Simulation summary

1. HfI4/a-Si3N4 (4.3 NH2 nm⁻², 4.3 NH nm⁻²), molecular adsorption, coverage 0.86 nm⁻²: r2SCAN+rVV10 (remark: not checked against measurements; one small patch, and a learned potential made the glass; the surface is metastable, as it has a lower form; at best metastable, as a reacted form is lower in r2SCAN+rVV10) adsorption energy E_ads (negative = exothermic) -1.93 eV
2. an extra Co atom in amorphous Si2N2O, charge +1, Fermi level at mid-gap, mean over cells' lowest sites: r²SCAN (remark: not checked against measurements; a learned potential made the glass; the guest binds to a flaw of the glass in some cells) formation energy with μ_Co = E(bulk Co) 2.11 eV, E_sol (ref. free Co atom) -2.52 eV
3. freestanding (100)-oriented antipolar Pbca Hf0.5Zr0.5O2 thin film with a thickness of 12 cation layers, pristine surface, alternating planes of hafnium and zirconium, indexed using lattice parameters 10.0, 5.2 and 5.1 Å: r2SCAN+rVV10 (remark: not checked against measurements) surface energy σ (mean of both faces) 2.2 J/m2, energy with respect to the bulk monoclinic (P21/c) phase 329.7 meV per cation, energy of the parent bulk crystal relative to the bulk monoclinic (P21/c) phase 21.6 meV per cation, magnitude of the vacuum-level step across the film 0.00 eV
4. HfF4(100), reaction HfH3* + F* → Hf vacancy + HfH3F(g) at a top Hf atom (originally bonded to 6 F), 1.52 nm² cell: rev-vdW-DF2//r2SCAN+rVV10 (remark: not checked against measurements) desorption energy of the volatile etch product 3.20 eV
5. the reaction C2H4* → 2 CH2* on Si-terminated NbSi2(10-12): harmonic transition-state theory on optB88-vdW//rev-vdW-DF2 (remark: the same calculation in rev-vdW-DF2 missed its lab check on barriers) log10 of the forward rate constant in s⁻¹ at 200 °C 3.2, log10 of the forward rate constant in s⁻¹ at 300 °C 4.9, log10 of the forward rate constant in s⁻¹ at 400 °C 6.2, log10 kb (s⁻¹ per site, unit coverages) at 300 °C 1.5, log10 γ at 300 °C, γ = reaction probability per gas-surface collision -3.0
6. initially bare amorphous InGaZnO4, after replacing 0.9 O per nm² by S, reaction O(surface) + 1/2 S2(g) → S(surface) + 1/2 O2(g), 1.16 nm² cell: RPBE//r2SCAN+rVV10 (remark: not checked against measurements; one patch of a glass that a learned potential made) average ΔE of reaction over the coverage range from zero to the present coverage 0.23 eV
7. the product complex of the gas-phase protolysis Pt(CH2CHCH2)2 + N2H4 → Pt(CH2CHCH2)(NH2NH) + CH3CHCH2, singlet: ωB97X-D3(BJ) entropy minus the summed entropies of the isolated reactants, all at 1 bar and 298 K -151.7 J/(mol K), net Hirshfeld charge on the first reactant moiety 0.21 e
8. Ti(NMe2)4 adsorbed on bare W(110), molecular adsorption, coverage 0.88 nm⁻²: r2SCAN+rVV10 (remark: at best metastable, as a reacted form is lower in r2SCAN+rVV10) surface distortion energy 0.49 eV, adsorbate distortion energy 1.99 eV, adsorbate-surface interaction energy relative to the deformed fragments -6.29 eV, nonlocal correlation contribution to the adsorption energy (dispersion) -1.39 eV
9. isolated neutral B–Bi atom pair, head-on approach along the lowest potential curve found, at the stated c.m. energy: scalar-relativistic r2SCAN (remark: not checked against measurements) internuclear separation at closest approach for E = 300 eV 0.657 Å, internuclear separation at closest approach for E = 1000 eV 0.4423 Å, internuclear separation at closest approach for E = 3000 eV 0.2882 Å
10. isolated Al atom on defective free-standing ML 1T-HfS2 (one V_S, upper S sublayer): rev-vdW-DF2 on r2SCAN+rVV10 geometries (remark: not checked against measurements) Eb(top→bottom) through the sheet, referenced to the landing site 2.06 eV, activation energy for passing through the sheet from below, starting from the landing site 1.79 eV
11. wet-etch step in which aqueous HF2⁻ cleaves the Ge-H bond of the Ge cluster model Ge(GeH3)F2-H, 3 extra explicit H2O, [etchant] = 1 M, associative pathway: ωB97M-V/C-PCM//B3LYP-D4 (remark: this method missed its lab check; ωB97M-V's barriers for Ge and SiGe are far above those from measured etch rates) Gibbs free energy barrier at 25 °C (largest rise from the reactants or any preceding minimum) 100.3 kJ mol⁻¹, log10 of the per-bond transition state theory rate in s⁻¹ at 25 °C in 1 M etchant -4.8
12. ion-pair production in the gas phase (e + BHCl2 → BCl2⁺ + H⁻ + e): r2SCAN-D4//ωB97X-D3(BJ) (remark: not checked against measurements) Eth (thermochemical, 0 K) 11.01 eV
13. reaction Mo(PhEt)2* + O* → Mo(cyclo[C(CHCH3)CHCHCHCHCH])(PhEt)* + OH* on Mo(110) precovered with 9.1 O per nm², 1.75 nm² cell, PhEt: ethylbenzene: harmonic transition-state theory on RPBE//rev-vdW-DF2 (remark: includes a transfer of charge that depends on the cell, and is probably overstated; may be too fast, as any rise to the separated fragments isn't counted) log10 of the site-normalized forward rate constant in s⁻¹ at unit coverages, 200 °C -23.0, log10 of the site-normalized forward rate constant in s⁻¹ at unit coverages, 300 °C -16.9, log10 of the site-normalized forward rate constant in s⁻¹ at unit coverages, 400 °C -12.6
14. Si(CH3)2(OH)–OSi(OH)3 + H3O⁺(aq) (Si–O acid hydrolysis, low-k OSG cluster model), 3 extra explicit H2O, [etchant] = 1 M, associative pathway: ωB97M-V/SMD//B3LYP-D4 (remark: this method missed its lab check; probably too high, as the hydronium must stay beside the bond) Gibbs free energy barrier at 25 °C (largest rise from the reactants or any preceding minimum) 95.1 kJ mol⁻¹, log10 of the per-bond transition state theory rate in s⁻¹ at 25 °C in 1 M etchant -3.9, Eyring log(k2/M⁻¹ s⁻¹) per bond at 25 °C and infinite dilution -3.9
15. amorphous Al2O3 with 7.2 OH per nm², Al atom (in C6H19AlN3; bonded to 3 N, and to O of the surface) of reacted Al(NMe2)3 (turned into C6H19AlN3 (with H from the slab, on Al and O)), coverage 0.90 per nm²: r2SCAN on r2SCAN+rVV10 geometries (remark: one small patch, and a learned potential made the glass; the surface is metastable, as it has a lower form; other products may be lower) ground-state Bader charge of Al 2.42 e, Bader charge on Al in the core-hole state, including the charge of the hole 2.77 e, ΔN_Bader of the adsorbate (core-hole state minus ground state, overestimates charge transfer) 0.20
16. an O vacancy holding one H in amorphous Ga-Zn oxide (Ga:Zn = 1:2), mean over 3 sites with 2 Ga + 1 Zn around the site: HSE (remark: a learned potential made the glass; not checked against measurements; the RPA puts such levels lower in energy; some of its traps are shallow in r2SCAN, and may ionise in a larger cell) energy separation EC − ET for the +1/-1 transition, each charge state having made any downhill hop -0.52 eV
17. NiAl in #221, B bound to the Al vacancy: RPBE on rescaled r2SCAN geometries (remark: not checked against measurements; the lone vacancy reconstructs, with one Ni atom moved from its own site to a site of Al) base-10 logarithm of the number of vacancies per host atom needed to bind half of the boron atoms at 100 °C -33.8, base-10 logarithm of the number of vacancies per host atom needed to bind half of the boron atoms at 400 °C -18.8, base-10 logarithm of the number of vacancies per host atom needed to bind half of the boron atoms at 800 °C -11.9
18. gas-phase reaction BH3(NCMe) → BH3 + MeCN, NCMe: acetonitrile: ωB97M(2)//PBE0-D3(BJ) (remark: this method missed its lab check) bond dissociation energy at 298 K (as an enthalpy) 82.5 kJ mol⁻¹
19. indium zinc oxide (amorphous, 1 In per 1 Zn), O atom (bonded to 1 In and 3 Zn; 3.33 Å from the defect) at an O vacancy (charge 0; the missing O was bonded to 3 In and 1 Zn; nearest metals Zn at 1.8 Å, In at 2.0 Å, In at 2.5 Å, In at 2.7 Å and Zn at 2.8 Å): r²SCAN (remark: not checked against measurements; a learned potential made the glass; with the core hole its sign may differ) initial-state chemical shift of the O 1s binding energy from its mean in the defect-free film -0.17 eV, O 1s BE shift (initial state only, same atom, defective minus pristine) 0.07 eV
20. Σ5 (001) twist grain boundary in CsCl-type IrAl: LAK + Landauer transport (remark: the same calculation in r2SCAN missed its lab check on pure metals' clean boundaries; a lower structure may exist) specific resistance (resistance × area) 18.2 fΩ m², mean reflection coefficient for electrons 84.1 %, area-normalized Landauer conductance 0.04630 ×10¹⁵ S/m²
21. otherwise H-covered Si(111), band of the antisymmetric Si-Cl stretch of Cl bonded to Si (one mode per cell) at the reacting site after the step SiH2Cl2(g) → SiHCl2* + H* (at two neighbouring top atoms (bare Si and bare Si)), 1.2 nm² cell: r2SCAN+rVV10 (remark: the product may have lower forms) harmonic wavenumber 557 cm⁻¹
22. lone lithium atom on a free-standing one-layer 1H-MoTe2 membrane with one missing Te atom in the top face, adsorbed from above: r2SCAN+rVV10 Bader charge on the Li atom 0.90 e, local magnetic moment on the Li atom from Hirshfeld partitioning 0.02 μB, net spin moment 1 μB, minimum Li–Mo distance 2.95 Å
23. polar Pca2₁ phase of Hf0.5Zr0.5O2 with 6.25 cat.% Lu and compensating vacancies on 1.56% of O sites, (001) film, equibiaxial strain 0%, one SQS realization, cell contents Hf15Zr15Lu2O63: GGA-PBEsol (remark: not checked against measurements) average low-frequency dielectric constant at constant strain 23.8, through-thickness static dielectric constant at fixed strain 24.9, mean electronic dielectric constant 5.25, static dielectric tensor component ε11 at fixed strain, with 1 along the long axis a 20.9, ε22(0), electronic plus ionic, at fixed strain 25.7, static dielectric constant along the polar c axis at fixed strain 24.9
24. amorphous Si2N2O substrate exposing 1.7 NH2, 3.4 OH and 3.4 NH sites per square nanometer, reaction O-H* + BCl3 → O-BCl2* + HCl, slab cell with a surface area of 1.18 nm²: optB88-vdW//r2SCAN+rVV10 (remark: r2SCAN+rVV10 missed its lab check on barriers; a lower path may exist; a proton moves first, over the path's highest saddle; its edge-sharing tetrahedra may be unusually reactive; one patch of a glass that a learned potential made; the slab has a lower form) transition-state energy (relative to the separated reactants, after a proton's move) -1.35 eV, transition-state energy of a proton's move on adsorption (relative to the separated reactants) -0.91 eV